Computed values

Q: What does r²SCAN+U give for TlSrPuCl6 (P-31c)?
A: The Vzz(Cl) is -3.65 ×10²¹ V/m², the EFG asymmetry parameter η at the Cl site is 0.87, the unsigned quadrupole coupling constant (QCC) of Cl is 7.21 MHz and the highest zero-field quadrupole resonance frequency of the Cl nuclei is 4.03 MHz.